{"formula": "an O vacancy in a stack of monoclinic HfO2(010) between TiN(001) electrodes with 7.5 more O per nm²", "case": "6.7 Å from the electrode's outer plane at interface 2, in the monoclinic HfO2, at a site bonded to 3 Hf, 9.4×10¹³ per cm²", "xc": "r2SCAN", "remark": "one site in one model", "stable charge state for EF at the electrode Fermi level [e]": 2, "Bader charge transfer from defect to electrode, in electrons gained by the electrode": 0.72, "smallest Hf-Hf separation across the vacancy [Å]": 3.67}